Al<sub>2</sub>C<sub>4</sub>Mo<sub>5</sub>Ti in P3m1, no. 156 was studied in r2SCAN+rVV10, where its density of states within about 0.4 eV of the Fermi level equals 0.628 states/eV per atom.

Within r2SCAN meta-GGA, CSi<sub>5</sub> in P-6m2, no. 187 (-1% [1-100] uniaxial strain) is found to have a density of states within about 0.4 eV of the Fermi level of 0.110 states/eV per atom, an energy relative to the unstrained cell of 0.768 meV/atom and a uniaxial stress, positive in tension of -1.513 GPa.

Within r2SCAN meta-GGA, MoNb<sub>4</sub>Ta<sub>2</sub>W<sub>5</sub> in Cm, no. 8 is found to have a density of states within about 0.4 eV of the Fermi level of 0.743 states/eV per atom, a highest zone-centre vibration of the computed cell of 270.4 cm⁻¹ and an energy of mixing from TaNb2Mo3 and TaNb2W3 in the P2/m structure of 0.002 meV/atom.

Within DFT (PBEsol), CuNi<sub>3</sub> in Fmmm, no. 69 is found to have a density of states within about 0.4 eV of the Fermi level of 1.324 states/eV per atom, a spin polarisation near the Fermi level of -50.43 %, a highest zone-centre vibration of the computed cell of 308.5 cm⁻¹ and a largest spin moment on one atom of 0.530 μB.

AlC<sub>2</sub>Ta<sub>2</sub>Ti in P6<sub>3</sub>/mmc, no. 194 was studied in DFT (PBEsol), where its density of states within about 0.4 eV of the Fermi level equals 0.280 states/eV per atom.

CuMn<sub>4</sub>Zr in F-43m, no. 216 was studied in r2SCAN meta-GGA, where its density of states within about 0.4 eV of the Fermi level equals 1.161 states/eV per atom and its highest zone-centre vibration of the computed cell equals 288.6 cm⁻¹.

ordered TiSi<sub>0.75</sub>Ge<sub>0.25</sub> in Cm, no. 8 was studied in r2SCAN meta-GGA, where its density of states within about 0.4 eV of the Fermi level equals 0.449 states/eV per atom, its highest zone-centre vibration of the computed cell equals 445.8 cm⁻¹ and its energy of mixing from TiSi and TiGe in the Cmcm structure equals 8.321 meV/atom.

L12 CrNi<sub>3</sub> was studied in OFR2, where its density of states within about 0.4 eV of the Fermi level equals 1.246 states/eV per atom, its spin polarisation near the Fermi level equals 59.44 % and its largest spin moment on one atom equals 2.396 μB.

Fe<sub>2</sub>Re<sub>2</sub>ScTi in Imm2, no. 44 was studied in SOGGA, where its density of states within about 0.4 eV of the Fermi level equals 1.043 states/eV per atom, its spin polarisation near the Fermi level equals -1.64 % and its largest spin moment on one atom equals 1.394 μB.

SnPbGe7Si in Cm was studied in BLYP, where its density of states within about 0.4 eV of the Fermi level equals 0.135 states/eV per atom.

Within r2SCAN+D3(BJ), ordered GeS<sub>1.75</sub>Te<sub>0.25</sub> in Pm, no. 6 (at the lattice parameters of Hf<sub>4</sub>S<sub>7</sub>Te) is found to have a density of states within about 0.4 eV of the Fermi level of 0.171 states/eV per atom.

Ti6Nb3NiPd2 in Cmmm (+1.12% shear strain between [100] and [001]) was studied in BEEF-vdW, where its density of states within about 0.4 eV of the Fermi level equals 1.094 states/eV per atom, its energy relative to the unstrained cell equals 0.384 meV/atom and its shear stress equals 0.685 GPa.

Within DFT-LDA, SnSi6C2Ge5 in R3m is found to have a density of states within about 0.4 eV of the Fermi level of 0.079 states/eV per atom.

Within DFT (PBEsol), CInNb<sub>2</sub> in R3m, no. 160 is found to have a density of states within about 0.4 eV of the Fermi level of 0.391 states/eV per atom.

Within r2SCAN meta-GGA, Mo<sub>2</sub>N<sub>3</sub>V in R32, no. 155 is found to have a density of states within about 0.4 eV of the Fermi level of 0.520 states/eV per atom, a shear modulus (Hill average) of 220.7 GPa, a Young's modulus (Hill average) of 551.4 GPa, a highest zone-centre vibration of the computed cell of 601.6 cm⁻¹, an energy of mixing from MoN and VN in the P-6m2 structure of -26.92 meV/atom and a Poisson's ratio (Hill average) of 0.249.

NaCl-type InSe was studied in DFT (PBEsol), where its density of states within about 0.4 eV of the Fermi level equals 0.470 states/eV per atom.